DFT results

gas-phase dissociative electron attachment e⁻ + SiH(NsBu2) → SiH + NsBu2⁻ | ωB97M-V//ωB97X-D3(BJ) (remark: not checked against measurements) | thermodynamic threshold (T = 0 K) 3.19 eV
Al₂O₃/4H-SiC(0001) stack, O atom (bonded to 4 Al at 1.89 to 2.02 Å; 2.8 Å into the amorphous Al2O3 from the interface at the Si face (0001) of 4H-SiC) in a stack | r²SCAN ΔSCF on HSE06 geometries (remark: atoms' shifts narrowly missed their lab check; one small model of the interface) | O 1s BE shift (reference: mean peak position inside the amorphous Al₂O₃ film) -0.18 eV
the gas-phase insertion Al(CH3)2Cl + SiH2 → Al(SiH2CH3)(CH3)Cl | ωB97X-D3(BJ) | length of the reacting Al–C bond in the first reactant 1.94 Å | Mayer bond order of the first reactant's reacting aluminum–carbon bond 1.10 | net charge on the Al atom in reactant 1 by Hirshfeld partitioning 0.58 e
second transition state in the aqueous cleavage of the Si-Si bond of SiF-Si under the dimer of a nine-atom cage cut from Si(100) and capped with H (a cluster model of silicon) by HF, 3 further explicit waters, etchant at 1 mol/L, associative path; at this point: Si-Si breaks and H transfer | ωB97M-V/SMD//B3LYP-D4 | Si-Si Wiberg bond order (bond to the leaving group) 0.14 | intrinsic atomic orbital partial charge on the central silicon atom 1.13 e | leaving Si atom charge (IAO) -0.31 e
aqueous [Sr(C2H4O7P2)(H2O)5]²⁻, square antiprismatic, singlet, ligand bound by 1 alcohol OH and 2 phosphoryl O, protonated at coordinated alcohol O; ligand, in any protonation state: 1-hydroxyethane-1,1-diphosphonate | ωB97M-V/SMD//B3LYP-D4 with 12 explicit outer waters | net IAO charge on the outer-sphere waters -0.65 e
gaseous TaCl5(thf), name: pentachloro(tetrahydrofuran)tantalum | ωB97M-V without VV10//ωB97X-D3(BJ) | molecular dipole moment 6.23 D
Al_Ni in a-Ni₅₅W₄₅, mean over sites | RPBE on r²SCAN geometries (remark: not checked against measurements; a learned potential made the glass) | formation energy of the substitutional atom, bulk Al and Ni references -0.58 eV
tetragonal (P42/nmc) ZrO2 with La on 3.12% of the cation sites and Cl on 1.56% of the anion sites, stress-free, one quasi-random Zr31LaO63Cl cell | r²SCAN+rVV10 (remark: not checked against measurements; the tetragonal cell is distorted, and is tetragonal only on average) | Hill-averaged bulk modulus 165 GPa | arithmetic mean of the Voigt and Reuss shear moduli 50 GPa
reaction Mo((CH3)3CN)2(N(CH3)2)2* + O* → Mo(CH3C(CH2)(CH3)N)((CH3)3CN)(N(CH3)2)2* + OH* on Mo(110) precovered with 9.1 O per nm², 1.75 nm² cell | r²SCAN+rVV10//rev-vdW-DF2 (remark: the same calculation in rev-vdW-DF2 missed its lab check on clean surfaces' barriers; the clean surface's cell may differ in width) | transition-state energy relative to that on the clean surface, both referenced to the gas phase 2.43 eV
HF-facilitated splitting of the B(OH)₂-OSi(OH)₃ cluster (borosilicate glass model) at its B-O linkage by a water molecule in aqueous medium, 3 further explicit waters, etchant at 1 mol/L, associative path | r²SCAN-D4/SMD//B3LYP-D4 (remark: this method missed its lab check; the change with temperature is unreliable) | log₁₀(k_TST/s⁻¹) per bond (80 °C, [etchant] = 1 M) 4.6
bare Ru(0001) surface, reaction Ru(tmm)(CO)3 → C7H5O3Ru* + H* (by C-H scission; Ru(tmm)(CO)3 = tricarbonyl(trimethylenemethane)ruthenium) at a full inhibitor layer of ethanol (bound by EtOH → C2H5O* + ½ H2; 5.7 per nm²), less one molecule per cell,, 1.57 nm² cell | rev-vdW-DF2//r²SCAN+rVV10 (remark: not checked against measurements; the inhibitors move aside, over an unknown barrier) | ΔE_TS (vs. separated reactants) 0.53 eV | activation barrier relative to the adsorbed state 0.87 eV | TS energy on the inhibited surface relative to that on the uninhibited surface, each at its best site 3.57 eV
CCF₃ on Ir(111) | RPBE//rev-vdW-DF2 (remark: the same calculation in rev-vdW-DF2 missed its lab check) | energy of formation from CH₄(g), HF(g) and H₂(g) 3.89 eV
metal-ferroelectric-metal stack of (001)-oriented Pca2_1 ZrO₂ and Si-terminated NiSi₂(001) at zero bias, 8 cation planes thick, fluorite-type NiSi2 strained to fit the film, abrupt single-domain model, polarization counted from cubic fluorite | PBEsol in Quantum ESPRESSO on r²SCAN+rVV10 geometries (remark: not checked against measurements; the electrode is strained by up to 5.8%; an electrode reconstructed) | E_z in the film (+z along the out-of-plane polarization) -0.4 MV/cm
an extra Co atom in amorphous InGaZnO4, charge +3, mean over cells' lowest sites | r2SCAN (remark: this method missed its lab check; a learned potential made the glass) | minimum interatomic distance to Co 1.81 Å
amorphous In-Zn-O with In:Zn = 1:5, Zn atom (bonded to 4 O; 3.73 Å from the defect) at an O vacancy holding one H (charge -1; as H on metal; the missing O was bonded to 4 Zn; nearest metals Zn at 1.8 Å, Zn at 1.9 Å, Zn at 2.1 Å, Zn at 2.7 Å and Zn at 3.1 Å) | r2SCAN (remark: not checked against measurements; a learned potential made the glass; it may ionize in a larger cell; metals trap two of the electrons, and in HSE06 such forms are almost never as stable as charge +1; without the cell's charged background, about 0.2 eV higher per unit of positive charge; with the core hole its sign may differ) | initial-state chemical shift of the Zn 1s binding energy from its mean in the defect-free film 0.39 eV | ΔE_B(Zn 1s, initial state) with respect to the same site in the defect-free cell 0.10 eV
an extra La atom in organosilicate glass (SiCOH) with one methyl group to three Si, mean over cells' lowest sites | r2SCAN (remark: not checked against measurements; the glass is a bond-switching model) | ε(2+/+) − E_v 1.87 eV | ε(+/0) − E_v 4.98 eV
Ru(acac)2(CO)2 adsorbed on Al-terminated RuAl(100), acac: acetylacetonate | detailed balance with unit sticking on RPBE//rev-vdW-DF2 (remark: the same calculation in rev-vdW-DF2 missed its lab check on binding energies) | log10 k_des (s⁻¹) at 200 °C 5.7 | log10 k_des (s⁻¹) at 300 °C 8.6 | log10 k_des (s⁻¹) at 400 °C 10.6
low-density non-crystalline InGaZnO₄ (mass density 5.53 g/cm³), Zn atom (bonded to 4 O at 1.91 to 2.05 Å), defect-free, quenched sample 7 | r²SCAN with semicore states (remark: such values missed their lab check; a learned potential made the glass) | ⁶⁷Zn NQCC (C_Q) 21.2 MHz
cubic rocksalt (B1) Al₀.₇₅Sc₀.₂₅N with 8.33% gallium substitution on the cation sublattice, stress-free, one quasi-random Al32Sc12Ga4N48 cell | PBEsol | a lattice parameter 4.186 Å
hydroxylated m-ZrO₂(1̄11) slab carrying 4.5 bridging OH per nm², tricarbonyl(trimethylenemethane)ruthenium adsorbed on a full inhibitor layer of aniline (bound by aniline + OH* → C6H6N* + H2O; 2.3 per nm²), less one molecule per cell,, 1.33 nm² cell, gas at 10 Pa | transition-state theory on ωB97M-V//r²SCAN+rVV10 (remark: not checked against measurements; with estimated vibrations) | log10 of the equilibrium fractional coverage of the molecular (non-dissociated) precursor state at 250 °C, ignoring its reactions -2.8
α-cristobalite SiO2(101) with 4.9 single silanols per nm², reaction O-Hf(C5H5)(NMe2)2* + O3 → O-Hf(C5H5)(NMe2)(NMeCH2-OOOH)* (oxidant's insertion; following O-H* + HfCp(NMe2)3 → O-Hf(C5H5)(NMe2)2* + HNMe2; the grafted Hf is bonded to one O of the surface), 1.63 nm² cell | r²SCAN+rVV10 (remark: not checked against measurements; a barrierless path may exist; a higher saddle may lie on the way; a lower path may exist; an electron probably moves on adsorption; one determinant describes ozone poorly; the surface has already gained unpaired spins) | E_a from the adsorbed state 0.50 eV | overall energy barrier (largest rise from any state to a later one) 0.50 eV
single Ag dopant replacing a host atom 4.6 Å under the Ta(110) surface | BEEF-vdW on rescaled rev-vdW-DF2 geometries (remark: the same calculation in rev-vdW-DF2 missed its lab check on pure metals) | formation energy of substitutional Ag on the Ta site (referenced to the elemental solids) 0.91 eV
Al [Fm-3m], randomly placed interstitial O atoms, 5.8 per 100 lattice sites, atoms at rest, averaged over directions | LDA + Kubo-Greenwood on PBEsol geometries (remark: not checked against measurements) | residual resistivity ρ_0 16.2 μΩ-cm | concentration-normalised residual resistivity of the defects 2.8 μΩ cm per % of sites
wurtzite Al0.75Sc0.25N with Mg on 6.25% of the cation sites and compensating vacancies on 2.08% of the N sites, stress-free, one quasi-random Al33Sc12Mg3N47 cell, single domain | PBEsol (remark: not checked against measurements) | second-order elastic constant C11 283 GPa | second-order elastic constant C12 140 GPa | second-order elastic constant C13 119 GPa | second-order elastic constant C33 195 GPa | second-order elastic constant C44 91 GPa